First-principles data

## KAu$_2$PSe$_4$ in I222, orthorhombic
rSCAN results
remark: doubtful: it includes the strain energy of another functional's geometry
formation energy per atom: -0.4 eV atom⁻¹

## Sc$_6$GaSi in P$\bar{6}$m2, hexagonal
DFT-PBEsol results
formation energy per atom: -0.4 eV atom⁻¹

## Tl2MgBr2Cl2 in I4/mmm
r²SCAN+SOC results
formation energy per atom: -1.5 eV atom⁻¹

## HgTe in P63/mmc
DFT-PBEsol results
formation energy per atom: 0.0 eV atom⁻¹
measured: HgTe (F-43m): formation enthalpy -7.6 kcal/mol, or -0.165 eV/atom (298 K)